Simulation summary

| Compound | Space group | Theory | Remark | Result |
|---|---|---|---|---|
| As6Ba4Cd3Li2 | #63 | r²SCAN | - | G 31 GPa; E-modulus 76 GPa |
| BiCa6O8 | #225 | r²SCAN | the magnetic order is undecided | magnetic moment per atom 0.0 μB per atom |
| SrRu2O6 | P-31m | r²SCAN | - | G 43 GPa; E-modulus 113 GPa |
| KS2Sm(10-14) | #166 | r²SCAN+rVV10 | 4f levels left out | electron affinity Eea calculated with a semilocal XC functional 2.58 eV; semilocal ionization energy 5.13 eV |
| Cu5Pd2 | #65 | r²SCAN+rVV10 | - | G 58 GPa; E-modulus 156 GPa |
| AuCu4Th | #216 | r²SCAN | - | magnetic moment per atom 0.0 μB per atom |
| Ca24Co5ScO36 | P-3 | r²SCAN+U | - | G 63 GPa; E-modulus 162 GPa |
| HgZnS2 | R3m | the study of doping limits (r²SCAN+rVV10, against HSE06's band edges) | - | n-type pinning energy below the CBM -0.07 eV; lowest Fermi level attainable by p-type doping, referenced to the VBM -0.15 eV; larger of the n-type and p-type doping limits -0.07 eV |